## melt-quenched amorphous InGaZnO<sub>4</sub> (quench rate 3 K/ps), In atom (neighbours O at 2.08, 2.09, 2.15, 2.17, 2.18 and 2.41 Å; nearest metal Zn at 2.99 Å), pristine, quenched model 7
LAK ΔSCF on r²SCAN geometries results
remark: not checked against measurements; a learned potential made the glass
In 3d core-level binding energy shift relative to the In average in the defect-free film: -0.37 eV